| crystal | system | functional | remark | work function [eV] |
|---|---|---|---|---|
| Sn2PtSSe5 | In(Sn) defect (next to 1 S and 5 Se) in a sheet, x_In = 16.7% | GGA-PBE | doubtful | 5.73 |